DFT results

Compound, Case, Method, Remark, Result
"SiOCH, modeled as methylated amorphous SiO2 with 2.8 Si-CH3 and 1.4 OH per nm²", "reaction O-[C6H15Si]* + Ru(EtCp)2 → O-Ru(EtCp)* + [C6H15Si]EtCp (Ru(EtCp)2 = bis(ethylcyclopentadienyl)ruthenium) at a full inhibitor layer of butyl(dimethylamino)dimethylsilane (bound by SiMe2(nBu)(NMe2) + H* → SiC6H15* + C2H7N; 0.7 per nm²), 1.45 nm² supercell", r2SCAN+rVV10, not checked against measurements; one patch of a glass that a learned potential made; the slab may have a lower form, "ΔE, separated reactants → adsorbed products 2.52 eV; ΔEr for non-interacting reactants going to non-interacting products 3.70 eV"
reaction Mo(CH2CHCH2)Cp(CO)2* + H* → Mo(CH2CHCH2)(CO)2* + CpH* on Mo(110), -, RPBE//rev-vdW-DF2, this method puts whole depositions too far uphill, "energy change of the surface reaction, each species adsorbed on its own 0.21 eV"
elementary step CH3C(CH)CHC(CH)CH3* + O* → CH3C(C)CHC(CH)CH3* + OH* on Ru(10-15), -, rev-vdW-DF2, not checked against measurements, "energy change of the surface reaction, each species adsorbed on its own -0.38 eV"
the reaction Me-amd* + N2H4* → HMe-amd* + NH2NH* on Rh(111), "HMe-amd: N,N'-dimethylacetamidine, Me-amd: N,N'-dimethylacetamidinate", RPBE//rev-vdW-DF2, not checked against measurements, "energy change of the surface reaction, each species adsorbed on its own 0.07 eV"
dissociation of adsorbed CH2OH into adsorbed HCHO and H on Cu(111), -, optB88-vdW//rev-vdW-DF2, not checked against measurements, "energy change of the surface reaction, each species adsorbed on its own -0.03 eV"
the reaction CH3CCH* → CH3C* + CH* on Si-terminated C54-TiSi2(111), -, r2SCAN+rVV10//rev-vdW-DF2, not checked against measurements, "energy change of the surface reaction, each species adsorbed on its own 0.51 eV"
CH3CH(ads) → CH3C(ads) + H(ads) on Al-terminated RuAl(100), -, rev-vdW-DF2, not checked against measurements, "energy change of the surface reaction, each species adsorbed on its own 0.76 eV"
dissociation of adsorbed BHCl into adsorbed BH and Cl on Ir(111), -, optB88-vdW//rev-vdW-DF2, not checked against measurements, "energy change of the surface reaction, each species adsorbed on its own -0.54 eV"
dissociation of adsorbed WO2(C2H5)Cl into adsorbed WO2(C2H4)Cl and H on W(110), -, r2SCAN+rVV10//rev-vdW-DF2, this method puts whole depositions too far uphill, "energy change of the surface reaction, each species adsorbed on its own -1.17 eV"
a-Si3N4 surface bearing 4.3 NH2 groups and 4.3 NH groups per nm², "reaction C5H9O2* + H* → tBuCOOH at a full inhibitor layer of pivalic acid (bound by tBuCOOH + NH2* → C5H9O2* + NH3; 3.4 per nm²), 1.16 nm² supercell", rev-vdW-DF2//r2SCAN+rVV10, r2SCAN+rVV10 missed its lab check on layers' densities and losses; its edge-sharing tetrahedra may be unusually reactive; one patch of a glass that a learned potential made; the slab has a lower form, reaction energy excluding product desorption 1.58 eV; reaction energy to the separated products 3.59 eV; ΔE_des (gaseous product) 2.01 eV
amorphous MoO3 with 4.1 OH per nm² (a model of molybdenum's native oxide), "reaction O-H* + MoO2Cl2 → O-MoO2Cl* + HCl at a full inhibitor layer of butylphosphonic acid (bound by BuPO3H2 + OH* → PC4H10O3* + H2O; 3.4 per nm²), less one molecule per cell,, 1.46 nm² cell", ωB97M-V//r2SCAN+rVV10, not checked against measurements; one patch of a glass that a learned potential made; the reference layer relaxed to a lower form, ΔEr for non-interacting reactants going to non-interacting products 0.16 eV